Simulation summary

Q: What does RPBE//rev-vdW-DF2 give for CH2NC(ads) on Cu(111) (remark: the same calculation in rev-vdW-DF2 missed its lab check)?
A: The energy of formation from CH4(g), NH3(g) and H2(g) is 4.90 eV.

Task: estimate the harmonic transition-state theory on rev-vdW-DF2 result for C2H4* dissociation to CH2CH* and H* on the Mo/N termination of β-Mo2N(001) (remark: this method missed its lab check on barriers).
Answer: 200 °C forward rate constant, log10(k/s⁻¹) 8.0, 300 °C forward rate constant, log10(k/s⁻¹) 8.9, 400 °C forward rate constant, log10(k/s⁻¹) 9.5, log₁₀(k_−1/s⁻¹), reverse step, per site with θ = 1 for each reacting adsorbate, T = 300 °C 7.3 and log10 of the reactive sticking coefficient at 300 °C 0.0

Task: estimate the LAK on r²SCAN geometries result for an O atom (bonded to 3 In and 1 Ga; 3.38 Å from the defect) at an O vacancy holding one H (charge +1; as H on metal; the missing O was bonded to 2 In and 1 Zn; nearest metals In at 1.7 Å, In at 2.4 Å, Ga at 3.1 Å, Zn at 3.3 Å and In at 3.6 Å) in InGaZnO4 (amorphous, low density, 4.75 g/cm³) (remark: such values missed their lab check; a learned potential made the glass).
Answer: ¹⁷O quadrupole coupling C_Q (eQV_zz/h) 2.44 MHz

Task: estimate the DFT (PBEsol) result for the Ti adatom on the Al-terminated (101) surface of tetragonal Al3Ti (Strukturbericht D0_22) (unreconstructed, termination with the lowest surface energy) (remark: the same calculation in r2SCAN missed its lab check on pure metals' adatoms; its lowest form is Ti on Al's site plus Al adatom; a lower path may exist; may include the magnetism of the slab's underside; uses lower magnetic states in which it wasn't relaxed).
Answer: Em (⊥ [010]) 1.63 eV, Arrhenius activation energy for diffusion (formation + migration) at right angles to [010], stoichiometric material at 300 °C 3.13 eV and TS energy across [010] relative to the unreconstructed defect 1.13 eV

Task: estimate the rev-vdW-DF2 on r²SCAN+rVV10 geometries result for the reaction Si-F + HBr → Si-Br + HF of one molecule with one Si-F bond in 7 at.% F-doped silica glass (SiOF) modeled as Si36F8O68 (at one 1.58 Å Si–F bond selected for a low product energy, attacked Si coordinated by 1 F and 3 O, leaving F by 1 Si) (remark: the same calculation in r2SCAN+rVV10 missed its lab check on reaction energies; the glass is a bond-switching model).
Answer: reaction energy E_rxn (w.r.t. the isolated molecule and bare glass, by-product outgassed, negative if downhill) 0.39 eV

Q: What does ωB97M-V//ωB97X-D3(BJ) give for the product complex of the gas-phase ligand exchange Cu(Me-amd) + Si2H6 → CuH + CH3NC(CH3)N(CH3)SiH2SiH3 (singlet; Me-amd: N,N'-dimethylacetamidinate) (remark: not checked against measurements)?
A: The 298 K enthalpy referenced to the isolated reactants is -141.1 kJ/mol.

Q: What does RPBE//r²SCAN+rVV10 give for the reaction F(g) → F(surface) on initially unpassivated AlN(10-10) with fluorine adsorbed to an areal density of 13.0 atoms/nm² (A = 0.93 nm² per surface cell) (remark: not checked against measurements; a rebuilt layer, which a real surface needn't reach; not fully relaxed)?
A: The average ΔE of reaction over the coverage range from zero to the present coverage is -4.65 eV.

Task: estimate the r2SCAN meta-GGA result for an In atom (bonded to 5 O; 2.97 Å from the defect) at an O vacancy holding two H (charge +2; as one H on metal and a hydroxyl; the missing O was bonded to 3 In; nearest metals In at 2.0 Å, In at 2.2 Å, In at 2.2 Å, Ga at 3.0 Å and Zn at 3.1 Å) in amorphous indium gallium zinc oxide with an atomic ratio of In:Ga:Zn = 4:2:3 (remark: not checked against measurements; a learned potential made the glass; without the cell's charged background, about 0.2 eV higher per unit of positive charge; with the core hole its sign may differ).
Answer: In 1s XPS binding energy shift (initial-state approximation) referenced to the mean of all In sites in the defect-free film 0.20 eV and ΔEB(In 1s, initial state) with respect to the same site in the defect-free cell 0.30 eV